TaCoB2 (210) surface (Pnma, orthorhombic) by RPBE -> RPBE adsorption energy of N -1.09 eV
Ti3InB (100) surface (Pm-3m, cubic) by RPBE -> RPBE adsorption energy of N -3.16 eV
Lu2Cu2Ga3 (010) surface (Cmmm, orthorhombic) by RPBE -> RPBE adsorption energy of N -0.55 eV
Ac4Ir2Cl (0001) surface (R-3m, rhombohedral) by RPBE -> RPBE adsorption energy of N 0.02 eV